Calculated properties

With r²SCAN+rVV10 with HSE06 band edges, we obtain for the Au(110) (Fm-3m)/Ge3N4(10-10) (P31c) contact (remark: this method failed a lab check: a barrier's change between two metals on one substrate) an n-type Schottky barrier of 2.66 eV and a p-type Schottky barrier of 1.16 eV.